Compound & Symmetry & Case & Theory & Computed band gap [eV] \\
\hline
Pd2B & Pnnm, no. 58 & (010) facet, 10.2 Å thick layer & DFT-HSE06 & 0.00 \\